Within GGA-PBEsol, tetragonal HfAl2PbO6 (space group P4/mmm) is found to have a unit-cell parameter a of 3.686 Å, a c-axis length of 7.442 Å, a ρ of 8.798 g/cm^3, an average nearest-neighbor distance of 1.982 Å, a min. Hf–1NN distance of 2.430 Å and a longest Hf–X distance (X = first-shell neighbor) of 2.606 Å. Within PW91, La2MnCoSi2 (space group P-4m2) (+2% biaxial strain in the (001) plane) is found to have an average DOS within approximately ±0.2 eV of the Fermi level of 0.898 states/eV per atom, a spin polarization near EF of -28.71 % and a maximum atom-resolved spin moment of 1.048 μB. cubic ordered MgTe0.25Se0.75 (space group P-43m) was studied in GGA-PBEsol, where its calculated minimum direct band gap equals 2.017 eV. orthorhombic Ti2ZrBa3O9 (space group Pmm2) (-2% uniaxial deformation along [001]) was studied in GGA-PBEsol, where its strain energy per atom equals 3.174 meV/atom and its uniaxial stress (+ tensile, − compressive) equals -3.670 GPa.